Simulation summary

Task: estimate the GGA-PBEsol result for orthorhombic TiMoP (Pmn2₁, No. 31) (+1.2% biaxial strain in the (001) plane).
Answer: maximum distance from Ti to its first-shell neighbors 2.785 Å and perpendicular strain ε⊥ along the (001) normal -0.836 %